Simulation summary

At the r2SCAN+rVV10 level, Hf₀.₅Zr₀.₅O₂ + 3.12 at.% Ca + 6.25 at.% Ta (cation basis), orthorhombic Pbca, antipolar (relaxed lattice parameters and positions (zero stress), one Zr₁₅Hf₁₄Ta₂CaO₆₄ SQS, no configurational averaging) shows an effective coordination number of Ta of 6.7, a mean bond length of Ta of 2.049 Å, an effective coordination number of Hf of 6.8, a mean bond length of Hf of 2.134 Å, an effective coordination number of Zr of 6.8 and a mean bond length of Zr of 2.147 Å.